| crystal | space group | system | theory | remark | result |
|---|---|---|---|---|---|
| the reaction WO(OH)* + H* → WO* + H2O* on W(110) | - | - | harmonic transition-state theory on rev-vdW-DF2 | this method missed its lab check on barriers; the saddle is only one stage's, and another may be higher; DFT didn't follow the whole path | log10 of the forward rate constant in s⁻¹ (200 °C, per site at unit coverages) -13.0; log10 of the forward rate constant in s⁻¹ (300 °C, per site at unit coverages) -8.2; log10 of the forward rate constant in s⁻¹ (400 °C, per site at unit coverages) -4.8; log10 of the backward rate constant in s⁻¹ (300 °C, per site at unit coverages) 9.8 |
| hydrogenated amorphous silicon, with 10% H (modelled as H12Si108) | - | reaction Si-H + H2O → Si-OH + H2 of one molecule with one Si-H bond, at one 1.5 Å bond picked for a low transition state, with the attacked Si bonded to H at 1.50, Si at 2.30, Si at 2.32 and Si at 2.32 Å, and the leaving H to 1 Si | transition-state theory on r2SCAN+rVV10 | not checked against measurements; a learned potential made the glass; no tunnelling or back reaction | log10 of the prefactor in s⁻¹ (including the zero-point term, 25 °C) 12.5; log10 of the rate constant in s⁻¹ (once the molecule is beside the bond, 400 °C) -0.9; log10 of the prefactor in s⁻¹ (including the zero-point term, 400 °C) 11.1; log10 of the rate constant in s⁻¹ (once the molecule is beside the bond, 900 °C) 3.8; log10 of the prefactor in s⁻¹ (including the zero-point term, 900 °C) 10.7 |
| vacuum-separated ZrO2 (001) slab containing 6 cation planes and constructed from the tetragonal structure (space group P42/nmc) | - | top and bottom surfaces each with 2 HCl added per 26 Å², Miller indices of the 3.6 × 3.6 × 5.2 Å cell | r2SCAN+rVV10 | not checked against measurements; sensitive to the arrangement of H; the k-mesh can miss a band edge | electron affinity (from the bulk band edge, mean of both faces) 4.64 eV |
| atomic S adsorbed on α-cristobalite SiO2(101) with 2.4 OSiMe3 and 2.4 OH per nm² | - | coverage 0.61 per nm², reacted: CH3S (with CH3 from the surface, on Si) | RPBE-D3//r2SCAN+rVV10 | not checked against measurements; one of several forms of this termination; other products may be lower | reactive adsorption energy from the gas (negative if exothermic) -3.21 eV |
| 3.12 cat.% Si-doped tetragonal Hf0.5Zr0.5O2 (P42/nmc) with 1.56% uncompensated O vacancies per O site | - | stress-free, Zr16Hf15SiO63 SQS supercell, one configuration | r2SCAN+rVV10 | - | mean Bader charge of Si 3.30 e; mean Bader charge of Hf 2.74 e; mean Bader charge of Zr 2.63 e; mean Bader charge of O -1.37 e |
| two-atom system of uncharged N and Ne in free space | - | spin treatment: unrestricted, state: lowest found | scalar-relativistic r2SCAN | - | net number of unpaired spins (0.3 Å apart) 3; net number of unpaired spins (0.35 Å apart) 3; net number of unpaired spins (0.4 Å apart) 3; net number of unpaired spins (0.45 Å apart) 3; net number of unpaired spins (0.5 Å apart) 3; net number of unpaired spins (0.6 Å apart) 3 |
| gas-phase dissociative electron attachment e⁻ + HfH(NMe2)2 → Hf(NMe2)2⁻ + H | - | - | B2GP-PLYP-D3(BJ)//ωB97X-D3(BJ) | not checked against measurements | thermochemical threshold energy at 0 K 2.96 eV |
| amorphous HfO2 with 6.7 OH/nm² | - | reaction Ta(NMe2)5 → Ta(NMe2)4* + NMe2* (with one of the surface's OH pulled off it and onto the Ta, so that the unit has no bond to the surface; Ta(NMe2)5 = pentakis(dimethylamido)tantalum), 1.19 nm² supercell, gas pressure 10 Pa | transition-state theory on HSE06-D3(BJ)//r2SCAN+rVV10 | r2SCAN+rVV10 missed its lab check on sticking probabilities; a lower, reacted state exists; a product has no bond to the surface, and might desorb; crowded by its periodic images; one patch of a glass that a learned potential made; the product can fall back, so it assumes a further step that takes 1 s; with estimated vibrations | log10 of the net rate per site in s⁻¹, ignoring competing reactions (150 °C) -2.2; log10 of the net rate per site in s⁻¹, ignoring competing reactions (250 °C) -4.6; log10 of the net rate per site in s⁻¹, ignoring competing reactions (350 °C) -6.5; log10 of the net rate per site in s⁻¹, ignoring competing reactions (450 °C) -7.8 |
| β-Si3N4 | P63/m | C on N's site next to O on N's site, charge 0, Cs symmetry, atom: the defect's O, with 3 Si as neighbours | r2SCAN meta-GGA | - | single-atom (Einstein) wavenumber (stiffest axis, with all other atoms held) 664 cm-1; single-atom (Einstein) wavenumber (middle axis, with all other atoms held) 562 cm-1; single-atom (Einstein) wavenumber (softest axis, with all other atoms held) 406 cm-1 |
| Si(111), with one H on each top Si atom | - | etch step (*Si)GeH3 + HF(g) + H2O(g) → *SiH + GeH3F(g) + H2O(g) (HF breaking the last Ge-Si back bond, with H2O as the proton's relay), 1.15 nm² cell | HSE06-D3(BJ)//r2SCAN+rVV10 with a ωB97M-V cluster correction | not checked against measurements | co-adsorption energy of both molecules before reaction (negative if bound) -0.63 eV; reaction energy (from the separated reactants to the separated products) 0.02 eV; reaction energy (from the separated reactants to the adsorbed products, before desorption) -0.50 eV; desorption energy of both gaseous products 0.52 eV |
| the reaction HCOOH* + Cl* → HCOO* + HCl* on Mo(110) precovered with 5.3 Cl per nm² | - | 1.12 nm² cell | r2SCAN+rVV10//rev-vdW-DF2 | the same calculation in rev-vdW-DF2 missed its lab check on clean surfaces' barriers; only an estimate, as no saddle converged | energy of the transition state less that on the clean surface, both relative to the gas 0.73 eV |
| TiN | Fm-3m | cleavage on the (210) plane, cut between atomic planes 0.95 Å apart, with Ti and N outermost on both sides | r2SCAN+rVV10 on r2SCAN geometries | not checked against measurements; r2SCAN probably overstates the clean faces' magnetism | relaxed work of separation (both faces together, in the 1×1 cell) 5.18 J/m²; rigid work of separation (both faces together, unrelaxed) 6.25 J/m²; peak traction (in rigid separation, estimated at r2SCAN's peak opening) 42.8 GPa |